Ni2RhTi3 (space group P4/mmm, #123) was studied in DFT-PBEsol, where its K0 equals 186 GPa. ordered In0.4Ga0.6P0.6As0.4 (space group R3m, #160) was studied in MACE-MPA-0 (machine-learned potential), where its K0 equals 65 GPa.